Calculated properties

PBEsol predicts that calcium disulfide (Immm) has a min. optical phonon freq. at Γ (imag. as negative) of 127.9 cm^-1.

TPSS gives Al2ScLa (Fm-3m) a N(E) within ~0.2 eV of E_F of 0.424 states/eV per atom and a Fermi velocity averaged over the Fermi surface of 4.308 10⁵ m/s.

r2SCAN gives InVSbF6 (P3) a min. optical phonon freq. at Γ (imag. as negative) of 75.86 cm^-1.

PBEsol predicts that AgCu2Ni9 (C2/m) (remark: doubtful: it relaxed to a cell whose proportions differ from the given one's by over 8%) has a bulk modulus B_0 of 204 GPa.